- KHS (space group P2_1/m, no. 11), under biaxial strain of -1.2% in the (001) plane: DFT-r2SCAN longest H–X distance (X = first-shell neighbor) 1.345 Å, perpendicular strain ε_⊥ along the (001) normal 0.410 %
- CdMgSi2Sb2As2 (space group C2, no. 5): PET-OMAD-S (machine-learned potential) ΔH_f -0.1 eV per atom
- IrRuZrSc (space group F-43m, no. 216): DFT-PBEsol lowest Γ-point phonon frequency excluding acoustic modes (imaginary reported as negative) 163.0 cm^-1, λ 0.162, electron mean free path λ (300 K) 25.62 nm
- Mg2CaNSb (space group P4/mmm, no. 123): mTASK CBM effective mass 0.17 m0
- Sc3PtO (space group Pm-3m): WC density of states within about 0.2 eV of the Fermi energy 1.191 states/eV per atom
- Ni2PdCo (space group R3m, no. 160), under biaxial strain of -1.2% in the (0001) plane: DFT-PBEsol net magnetic moment μ 0.9 Bohr magnetons per atom
- Nb2MnO6 (space group C2/m, no. 12): DFT-r2SCAN net magnetic moment μ 0.6 Bohr magnetons per atom
- GaInPSb (space group P3m1, no. 156), under biaxial strain of -2% in the (0001) plane: DFT-HSE06 density of states within about 0.2 eV of the Fermi energy 0.074 states/eV per atom
- PdPtLu2 (space group Fm-3m, no. 225): DFT-r2SCAN volume per atom 20 Å³/atom
- ZnMgGeS4 (space group I-4, no. 82), uniaxial strain ε = +1.2% along [110]: DFT-r2SCAN c 10.36 Å, density 3.145 g cm⁻³, mean nearest-neighbour (NN) spacing 2.279 Å, shortest Zn–X distance (X in the first shell) 2.336 Å, longest Zn–X distance (X = first-shell neighbor) 2.337 Å, average lateral strain -0.315 %
- Nb2SbAu9 (space group P-3m1, no. 164): TM (remark: doubtful: a missing or small moment may come from starting with too little spin, or none) density of states within about 0.4 eV of the Fermi energy 0.898 states/eV per atom
- CdBeSi2As4 (space group I-4, no. 82), uniaxial strain ε = -0.75% along [001]: DFT-HSE06 (remark: without LO-TO splitting) highest-frequency Γ mode without LO–TO splitting 481 cm^-1